DFT results

* rhombohedral NpH2Br (space group No. 166): r2SCAN+rVV10 shortest Np–H bond length 2.24 Å, shortest H–Br bond length 2.98 Å
* Mg2Pd3Hg (space group Cmmm): r2SCAN meta-GGA real part of the dielectric function at 633 nm -8.7, optical dielectric constant (imaginary part, 633 nm) 10
* tetragonal NaCmTiO4 (space group No. 129): r2SCAN meta-GGA 2p orbital population per O atom (occupied states) 4.9, O 2p-band center vs. VBM (occupied states) -2.97 eV
* monoclinic NaNiZr2F11 (sodium nickel zirconium fluoride) (space group No. 12): r2SCAN+U shifted to the HSE06 gap long-wavelength limit of the optical refractive index n∞ 1.49, high-frequency dielectric constant 2.23, real part of the complex refractive index at 589 nm 1.51, birefringence Δn at long wavelengths 0.030, birefringence value (Δn) at λ = 589 nm 0.033, Abbe no. 68